Calculated properties

## Ba2Zn2SiSn in P-6m2
optB88-vdW results
N(E) within ~0.4 eV of EF: 0.402 states/eV per atom

## gamma′-Co₃Ta, Ga_{Co} defect, substituted fraction x = 1/24
r2SCAN results
N(E) within ~0.4 eV of EF: 0.766 states/eV per atom

## CoMn₄Ni₁₅ in P4/mmm, no. 123, Cu_{Mn} defect (site 1 of 2), dopant: Cu, 12.5%
PBEsol results
N(E) within ~0.4 eV of EF: 1.164 states/eV per atom
spin polarization around the Fermi energy: -12.71 %
M_tot per cell: 41.21 μ_B
maximum local spin moment: 3.126 μ_B

## La₂MnNZn in P4/mmm, no. 123
OFR2 results
N(E) within ~0.4 eV of EF: 0.643 states/eV per atom
maximum local spin moment: 3.098 μ_B

## Co₃GeNb₃Si₂ in P6̄, no. 174
LAK results
N(E) within ~0.4 eV of EF: 0.659 states/eV per atom
spin polarization around the Fermi energy: -2.68 %
maximum local spin moment: 1.107 μ_B

## CuTiZrS4 in Imma, neutral Ti vacancy, 28-atom cell
WC results
N(E) within ~0.4 eV of EF: 0.236 states/eV per atom

## Al₇Co₃MoTa in P1, no. 1, Si_{Al} defect (next to 10 Al, 1 Mo and 1 Ta), substituted fraction x = 1/21
HSE06 results
N(E) within ~0.4 eV of EF: 0.412 states/eV per atom

## Ir₆TaW in P4/mmm, no. 123, neutral Ta_{Ir} defect (site 1 of 2), supercell of 32 atoms
HISS results
N(E) within ~0.4 eV of EF: 0.297 states/eV per atom

## HfSi₂TaW₂ in Fmm2, no. 42, Ti_{W} defect, dopant: Ti, 8.33%
r2SCAN+SOC results
N(E) within ~0.4 eV of EF: 0.588 states/eV per atom

## Ir₅SrZn₇ in C2, no. 5, Mg_{Zn} defect (next to 4 Ir and 6 Zn), substituted fraction x = 1/14
r2SCAN results
N(E) within ~0.4 eV of EF: 0.528 states/eV per atom

## ordered BaIn₀.₅Ga₁.₅Ge₂ in P4̄m2, no. 115
PBEsol results
N(E) within ~0.4 eV of EF: 0.349 states/eV per atom

## PbTa₇W₈ in Amm2, no. 38, intermediate pair configuration
r2SCAN results
N(E) within ~0.4 eV of EF: 0.668 states/eV per atom

## Sc4ZrO in P-1
HSE06 results
N(E) within ~0.4 eV of EF: 0.764 states/eV per atom

## In₃Pd₁₂W in P4/mmm, no. 123
HSE12s results
N(E) within ~0.4 eV of EF: 0.286 states/eV per atom

## MgNiPdSc in F4̄3m, no. 216, neutral Pd_{Ni} defect, supercell of 32 atoms
PBEsol results
N(E) within ~0.4 eV of EF: 0.606 states/eV per atom

## Ir₆LaSi₆Sr₂ in Fmmm, no. 69
PBEsol results
remark: doubtful: it relaxed to a cell whose proportions differ from the given one's by over 8%
N(E) within ~0.4 eV of EF: 0.317 states/eV per atom
mixing energy relative to SrIr₂Si₂ and LaIr₂Si₂ in the I4/mmm structure: -1.132 meV/atom